DFT results

At the linear response in PBEsol, with spin-orbit coupling level, Ca2HgGa [Fm-3m] shows an electron-phonon coupling λ, with spin-orbit coupling of 0.50.